First-principles data

formula; symmetry; case; method; result
orthorhombic MgTa2C3; Immm; -; r²SCAN; V/N 11.2 A^3/atom
ZrMoP; P-62m; -; a learned potential, at 300 K with vibrations, on a structure that the potential relaxed and DFT didn't; MLIP atomic volume at 300 K with phonon contributions 15.83 A^3/atom
InGa2AsP2; Imm2; -; r²SCAN+rVV10; formation energy from the elements -0.42 eV atom⁻¹
ZrPtAl; P-62m; -; linear response in PBEsol; electron-phonon mass enhancement parameter λ 0.66
La2AcNpO8; C2/c; -; r²SCAN; V/N 15.2 A^3/atom
orthorhombic WOBr3; Immm; -; HSE06, on the structure from r²SCAN; HSE06 electronic dielectric constant 5.16
trigonal Tl4Sn3O8; P-3m1; -; HSE06; "calculated E_g (direct) 3.31 eV; calculated fundamental gap including spin–orbit effects 2.97 eV"
monoclinic Hg2SnCl6; C2/m; -; r²SCAN; formation energy from the elements -0.89 eV atom⁻¹
LiTaRu2; Fm-3m; -; PBEsol with the coupling to phonons; Sommerfeld constant γ 11.42 mJ/(mol K²)
orthorhombic TaOs; Pmma; -; r²SCAN; "mass per unit volume 19.24 g/cm^3; E_coh 8.32 eV atom⁻¹; DOS at the Fermi level 0.84 per eV per atom"
Li4TiCuP3; Imm2; gap: HSE06; the Bethe-Salpeter equation (on r²SCAN's bands, from HSE06's gap); first optically allowed excitonic transition energy (using the HSE06 bandgap) 1.80 eV
tetragonal Pd4Cu3In; P4/mmm; -; r²SCAN; line resistivity at 8 nm linewidth and 300 K (square cross-section, r2SCAN) 16.8 μΩ cm